Computed values

We ran HSE06 on TlTaF8 in Amm2 (remark: doubtful: two programs disagree under PBEsol) and found that its refractive index n (λ = 193 nm) is 1.781 and its k (193 nm) is 0.355.

We ran MACE-MPA-0 (machine-learned potential) on GdCuSi in P63/mmc (-4.5% (10-10) biaxial strain) and found that its atomic volume is 18.0 Å³ per atom.